Simulation summary

We ran r2SCAN molecular dynamics on one impact of a neutral 25 eV H atom on Si(100)-(2×1) surface with all dimers doubly occupied by H (one per dimer atom) (normal incidence aimed 1.92 Å from one Si and 0.14 Å from another, these lying 1.2 Å and 2.5 Å below the top respectively, slab at 0 K) (remark: the pseudopotentials make the closest collision's repulsion too low; one trajectory, not a mean) and found that its maximum depth d_max of H below the topmost host atom (negative above it) is 1.80 Å, its nearest approach of the impinging particle to any hydrogen atom is 0.52 Å, its nearest approach of the impinging particle to any silicon atom is 0.69 Å, its maximum recoil energy of any Si target atom is 3.13 eV and its maximum recoil energy of any H target atom is 1.37 eV.